Calculated properties

With r²SCAN+rVV10, we obtain for the band of the O-H stretch of hydrogen-bonded OH bonded to Si (the higher in wavenumber of 2 such; one mode per cell) at the reacting site before the step Ge-O-H* + HfCl4 → Ge-O-HfCl3* + HCl (earlier: GeCl4 binds at O-H and loses Cl as HCl, then H2O replaces the grafted group's Cl with OH, releasing HCl (three times)) on α-cristobalite SiO2(101) with a single-silanol density of 4.9 nm⁻² (1.6 nm² supercell) an average length of the stretching bonds of 0.971 Å, an axial component of the bond's Cartesian interatomic force constant of 45.0 eV/Å² and a H-bond length d(H···O) of 1.96 Å.